First-principles data

- L12 Ni3Cr: HSEsol net magnetic moment 0.61 μB per atom
- Pt2Mn3 [P4/mmm, #123], -2% strain applied along the [100] axis: AM05 (remark: not the ground state; doubtful) net magnetic moment 1.73 μB per atom
- Al4FeCr3 [P4/mmm, #123]: MS-B86bl (remark: not the ground state) net magnetic moment 1.28 μB per atom
- Ni2Mn2Ba2Sb3As [C2, #5]: PBEsol net magnetic moment 0.64 μB per atom
- Au2CrO2 [P-3m1], on the lattice of Ag2CrO2: PBEsol net magnetic moment 0.54 μB per atom
- FeC2N2SeS [Cm, #8]: LDA (remark: not the ground state) net magnetic moment 0.57 μB per atom
- Ag2MnPbTe4 [I-42m]: HSE06 net magnetic moment 0.62 μB per atom
- AlMn2Si2 [P-3m1, #164]: r2SCAN (remark: not the ground state) net magnetic moment 0.92 μB per atom
- CoPtCu [Imm2]: PBEsol net magnetic moment 0.72 μB per atom
- Sn2Mn2Ba [I4/mmm, #139]: r2SCAN-L net magnetic moment 0.00 μB per atom
- Ni4PtMn [Cmmm, #65], -0.75% strain applied along the [100] axis: r2SCAN net magnetic moment 1.16 μB per atom
- AlCoIrZr [F-43m, #216]: HSE06 net magnetic moment 0.25 μB per atom